First-principles data

Within r2SCAN+rVV10, orthorhombic Sb4 Sr5 (No. 64) is found to have a hole mass (along c) of 0.37 m_e, a hole mass (along b) of 0.64 m_e and a hole mass (along a) of 6.0 m_e.
Within r2SCAN+rVV10 shifted to the HSE06 gap, tetragonal Br5 Cl2 Cs3 Sr2 (No. 139) is found to have a refractive index at long wavelengths of 1.64, an electronic permittivity of 2.67, a refractive index at 589 nm of 1.66, a birefringence at long wavelengths of 0.001, a birefringence at 589 nm of 0.001 and a Abbe number of 38.
Within r2SCAN+rVV10, RhSiTe3 (R-3) is found to have a bulk modulus of 37 GPa.
orthorhombic Au1 La2 Sn3 (No. 69) was studied in r2SCAN meta-GGA, where its mean Bader charge (La) equals 1.48 e, its mean Bader charge (Au) equals -1.18 e and its mean Bader charge (Sn) equals -0.60 e.
orthorhombic Cu1 Na1 Se5 Zr2 (No. 63) was studied in r2SCAN + SOC, where its valence spin splitting equals 0.00 meV, its valence spin splitting coefficient α equals 0.00 eV Å, its conduction spin splitting equals 0.00 meV and its conduction spin splitting coefficient α equals 0.00 eV Å.
Within r2SCAN+rVV10, LiCd2GaSe4 (I-4) is found to have an electron density of states mass of 0.17 m_e, an effective density of conduction states at 300 K of 1.7e+18 per cm³, a distance to the next conduction band of 1.54 eV, a hole mass of 0.86 m_e, a hole density of states mass of 2.1 m_e and an effective density of valence states at 300 K of 7.7e+19 per cm³.
tetragonal B2 Fe5 Ge1 Hf2 (No. 127) was studied in r2SCAN meta-GGA, where its magnetisation equals 0.25 T and its spin polarisation at Fermi level equals -43 %.
cubic Cu1 Ga12 Y4 (No. 229) was studied in r2SCAN meta-GGA, where its nearest neighbours (Cu–Ga) equals 2.54 Å, its nearest neighbours (Ga–Ga) equals 2.76 Å and its nearest neighbours (Y–Ga) equals 3.03 Å.
monoclinic As2 O7 Sn1 (No. 14) was studied in r2SCAN meta-GGA, where its electrons per atom (filled shells, Sn 5s) equals 0.6, its band centre from the valence band top (filled shells, Sn 5s) equals -7.03 eV, its electrons per atom (filled shells, Sn 5p) equals 0.9, its band centre from the valence band top (filled shells, Sn 5p) equals -4.45 eV, its electrons per atom (filled shells, As 4s) equals 0.5 and its band centre from the valence band top (filled shells, As 4s) equals -8.56 eV.
Within r2SCAN meta-GGA, tetragonal Ge3 Ir4 La2 Ta1 (No. 115) is found to have a wavelength (dip in reflectance) of 540 nm and a reflectance (dip in reflectance) of 41 %.
Within r2SCAN meta-GGA, cubic Ce1 O6 Pd1 Ra2 (No. 225) is found to have a highest NQR line (O) of 2.03 MHz.
Within r2SCAN+rVV10, C16H19CrS2 (P-1) is found to have a magnetic moment of 0.0 μB per atom.
Within r2SCAN meta-GGA, tetragonal In5 Pd1 Sr1 (No. 123) is found to have an electrons per atom (filled shells, Pd 4d) of 9.3, a band centre from the Fermi level (filled shells, Pd 4d) of -3.50 eV, an electrons per atom (filled shells, In 5s) of 1.2, a band centre from the Fermi level (filled shells, In 5s) of -5.32 eV, an electrons per atom (filled shells, In 5p) of 2.0 and a band centre from the Fermi level (filled shells, In 5p) of -2.87 eV.
tetragonal Ga4 In4 Sn1 (No. 139) was studied in r2SCAN meta-GGA, where its plasma frequency equals 9.43 eV, its rms Fermi velocity equals 14.0 ×10⁵ m/s, its resistivity times mean free path equals 8.19 ×10⁻¹⁶ Ω m², its lowest plasma frequency equals 9.29 eV, its highest plasma frequency equals 9.69 eV and its resistivity times mean free path along best axis equals 7.72 ×10⁻¹⁶ Ω m².
Gd2YNi3Al3 (Amm2) was studied in r2SCAN meta-GGA, where its resistivity times mean free path along worst axis equals 29.8 ×10⁻¹⁶ Ω m².
tetragonal Hf1 Pd9 Y2 (No. 123) was studied in r2SCAN meta-GGA, where its states at Fermi level with spin-orbit coupling equals 0.25 per eV per atom.
Within r2SCAN+rVV10, triclinic C36H34O2 (No. 2) is found to have an elastic constant (C45) of 0.1 GPa, an elastic constant (C46) of -2.5 GPa and an elastic constant (C56) of 4.2 GPa.
Within HSE06 hybrid DFT, triclinic C36H34N2NiO6 (No. 2) is found to have a calculated least direct gap of 2.85 eV.
Within r2SCAN + SOC, Cs4As2O7 (C2) is found to have a valence spin splitting of 2 meV and a conduction spin splitting of 0.00 meV.
Within r2SCAN meta-GGA, tetragonal Au2 Ni1 Pd1 (No. 123) is found to have a states at Fermi level with spin-orbit coupling of 0.69 per eV per atom.
Within r2SCAN+U, cubic Al1 O6 Sr2 U1 (No. 225) is found to have a formation energy of -3.4 eV per atom.
trigonal K3 Np1 O9 Pu2 (No. 164) was studied in r2SCAN meta-GGA, where its electron density of states mass equals 25 m_e, its effective density of conduction states at 300 K equals 3.2e+21 per cm³, its distance to the next conduction band of its spin equals 0.28 eV, its hole density of states mass equals 24 m_e, its effective density of valence states at 300 K equals 2.9e+21 per cm³ and its distance to the next valence band of its spin equals 0.02 eV.
Ag6Au3Sn (P21/m) was studied in r2SCAN meta-GGA, where its states at the Fermi level per eV per atom of its element (Ag 4d) equals 0.048, its states at the Fermi level per eV per atom of its element (Au 5d) equals 0.068, its states at the Fermi level per eV per atom of its element (Sn 5s) equals 0.10 and its states at the Fermi level per eV per atom of its element (Sn 5p) equals 0.56.
Within r2SCAN meta-GGA, Pd8Ga (I4/mmm) is found to have a reflectance (450 nm) of 61 %, a reflectance (550 nm) of 65 %, a reflectance (633 nm) of 67 % and a reflectance (650 nm) of 67 %.